* Al3Ru2 (I4/mmm, No. 139), interstitial C atom (C_i), ground-state configuration, C adjacent to 2 Al and 4 Ru, for CH4 reacting to give dissolved C and free H2: RPBE on rescaled r2SCAN geometries (remark: not checked against measurements) heat of solution without zero-point correction 3.09 eV, solution energy E_sol with r²SCAN ZPE 2.56 eV
* HfAl2O5 with an amorphous structure, one N2 molecule, lowest-energy interstitial site of one cell, centre 0.73 Å from the nearest pristine host atom, shortest contact with the host N···Hf 2.30 Å: rev-vdW-DF2 on r2SCAN+rVV10 geometries (remark: not checked against measurements; a learned potential made the glass; bonds of the glass change; for the intact gas, which may also react with the glass; counted from a lower form of the glass) ΔE_sol (free gas → dissolved state, negative if exothermic) 1.90 eV
* AlSc (Pm-3m, No. 221), vanadium atom occupying a Sc lattice site: r2SCAN (remark: not checked against measurements) V impurity formation energy, referenced to bulk V and bulk Sc 1.20 eV
* AlOs (Pm-3m, No. 221), Li atom occupying an Os lattice site (Li_Os), Δμ_i ≤ 0 and vacancy E_f ≥ 0 as the only bounds on the rich limits, no limits from other compounds: r2SCAN (remark: not checked against measurements) defect formation energy of dissolved Li, Os-rich chemical potentials, bulk Li reference 0.39 eV, defect formation energy of dissolved Li, Al-rich chemical potentials, bulk Li reference -0.50 eV
* MoC (P-6m2, No. 187), interstitial Ir atom (Ir_i): RPBE on r2SCAN geometries (remark: not checked against measurements; it pushes an atom of C off its site) Ir defect formation energy (reference: elemental bulk Ir) 9.24 eV
* interstitial Sr in 42% H a-SiC:H, q = 0, average of the lowest-energy sites of the cells: r2SCAN+rVV10 on r2SCAN geometries (remark: not checked against measurements; the glass is a bond-switching model) E_sol vs. bulk Sr -0.63 eV, formation energy with μ_Sr set to the energy of an isolated Sr atom -2.61 eV
* an extra Rh atom in amorphous SiO2 of low density, charge +2, Fermi level at mid-gap, mean over cells' lowest sites: DD-PBE0 on r2SCAN geometries (remark: not checked against measurements; the glass is a bond-switching model) formation energy with μ_Rh set to the energy of an isolated Rh atom 0.30 eV
* MoP (P-6m2, No. 187), Zn atom occupying a P lattice site (Zn_P): PBEsol on r2SCAN geometries (remark: not checked against measurements) Zn impurity formation energy, referenced to bulk Zn and bulk P 2.24 eV
* TiAl3 (I4/mmm), S trapped at a vacancy of Ti, S next to 3 Ti and 9 Al, one Al atom moved from its own site to a site of Ti, including the vacancy's formation, S taken from S2 gas, removed Ti referred to the pure element: r2SCAN (remark: not checked against measurements) heat of solution without zero-point correction 1.53 eV, dissolution energy including zero-point vibrational energy 1.55 eV
* an extra Pd atom in amorphous HfO2, charge +2, Fermi level at mid-gap, mean over cells' lowest sites: r2SCAN+rVV10 on r2SCAN geometries (remark: not checked against measurements; a learned potential made the glass; the glass settled further in some cells) E_sol vs. bulk Pd 2.40 eV, formation energy with μ_Pd set to the energy of an isolated Pd atom -2.04 eV
* single Sc atom inserted into an organosilicate glass network (SiCOH) with a 2:3 ratio of methyl groups to Si atoms, charge state +2, E_F at midgap, averaged over the lowest-energy site of each cell: HSE06 on r2SCAN geometries (remark: not checked against measurements; the glass is a bond-switching model) formation energy with μ_Sc set to the energy of an isolated Sc atom -3.29 eV
* AlMo3 (Pm-3n, No. 223), Ge atom occupying a Mo lattice site (Ge_Mo), Δμ_i ≤ 0 and vacancy E_f ≥ 0 as the only bounds on the rich limits, no limits from other compounds: r2SCAN (remark: not checked against measurements) defect formation energy of dissolved Ge, Mo-rich chemical potentials, bulk Ge reference 1.68 eV, defect formation energy of dissolved Ge, Al-rich chemical potentials, bulk Ge reference 1.34 eV